- InGaSSe (R3m), sheet, 4 layers: PBE+D3 calculated band gap 0.63 eV
- WMoS3Se (Cm): PBE calculated band gap 0.90 eV